Calculated properties

1. Ta4N5 in I4/m, no. 87: DFT (PBEsol) energy of formation -1.3 eV per atom
2. LiF2H in R-3m, no. 166: PET-MAD-S 1.6 (machine-learned potential) energy of formation -2.5 eV per atom [experiment: formation enthalpy = -225.22 kcal/mol (298 K)]
3. Ca2RuTaO6 in C2/m, no. 12: DFT (r2SCAN) energy of formation -2.7 eV per atom
4. Ni4Sn3Sb in C2/m: DFT (r2SCAN) energy of formation -0.2 eV per atom
5. InAg2Sn4 in C2/m, no. 12: vdW-DF-cx (remark: doubtful: it includes the strain energy of another functional's geometry) energy of formation 0.0 eV per atom
6. ZrTi3Bi2P2 in P3m1, no. 156: DFT (PBEsol) energy of formation -0.9 eV per atom
7. Hf3TaP4 in P3m1, no. 156: BEEF-vdW energy of formation -1.1 eV per atom
8. HgZn7S6Se2 in P3m1: PBEsol+D3(BJ) energy of formation -0.7 eV per atom
9. Au3AgIn3Sb2 in I-4m2, no. 119: optB88-vdW (remark: doubtful: it includes the strain energy of another functional's geometry) energy of formation -0.1 eV per atom
10. TiSn2Pt2Se10 in C2/m, no. 12: r²SCAN+D3(BJ) energy of formation -0.6 eV per atom
11. CaTiP2O8 in C2/m: DFT (r2SCAN) energy of formation -3.0 eV per atom
12. ZrTa2C in Cmmm, no. 65: RPA@r²SCAN energy of formation -0.5 eV per atom